Calculated properties

We ran PBEsol on Si: silicon with 2 B added and 3 Si removed, structure ea255c and found that its energy relative to the initial configuration is 0.50 eV.